Q: What does ωB97M-V//r2SCAN+rVV10 give for the reaction WF5* + H2 → WHF4* + HF on amorphous HfO2 with 6.7 OH/nm², functionalized by O-H* + WF6 → O-WF5* + HF (1.19 nm² surface unit cell) (remark: not checked against measurements; one patch of a glass that a learned potential made; the precursor's own reaction is doubtful)?
A: The energy barrier with respect to the adsorbed state is 1.76 eV, the TS energy relative to separated reactants is 1.60 eV, the final-state energy with products adsorbed, relative to reactants at infinite separation is 0.19 eV, the energy of the separated products relative to the separated reactants is 0.50 eV and the energy of desorption of the volatile product is 0.31 eV.

Task: estimate the rev-vdW-DF2//r2SCAN+rVV10 result for the reaction ZrCp(NMe2)3 → Zr(C5H5)(NMe2)2* + NMe2* (ZrCp(NMe2)3 = (cyclopentadienyl)tris(dimethylamido)zirconium) at a full inhibitor layer of aniline (bound by aniline → C6H6N* + ½ H2; 4.5 per nm²) on bare TiN(100) (1.78 nm² cell) (remark: not checked against measurements; from a constrained structure, not a true saddle; its electronic state is in doubt; the inhibitors move aside, over an unknown barrier).
Answer: energy barrier with respect to the adsorbed state 5.07 eV